Calculated properties

* tetragonal SrTiO3, Tc substituting for Ti (TcTi), charge +2, spin 1/2, about C1 symmetry, nucleus: O with 1 Tc at 1.88 Å, 1 Ti at 2.10 Å and 2 Sr at 2.75 to 2.76 Å, 1.88 Å from the atom with the most spin: DD-PBE0 on HSE06 geometries (remark: some of the distortion may be the host's own) isotropic ¹⁷O hyperfine coupling a -4.40 MHz, axial ¹⁷O hyperfine coupling b (A∥ = a + 2b) -15.8 MHz, net spin on the atom (in its Voronoi cell) 0.096 electrons